Computed values

Calculations on Sr2Ag2Ge (C2/c) with r2SCAN yield a nearest neighbours (Ag–Ge) of 2.82 Å and a nearest neighbours (Sr–Ag) of 3.19 Å.
Calculations on Ti2RhCu3 (Fddd) with r2SCAN yield a mean Bader basin volume (Ti) of 10.0 Å³, a mean Bader basin volume (Rh) of 19.6 Å³ and a mean Bader basin volume (Cu) of 13.7 Å³.
With r2SCAN, we obtain for CaNiAl4 (Pmma) a states at the Fermi level of 0.22 per eV per atom.
Calculations on SrPdSn (C2/m) with r2SCAN yield a mean Bader charge (Sr) of 1.38 e, a mean Bader charge (Pd) of -0.99 e and a mean Bader charge (Sn) of -0.39 e.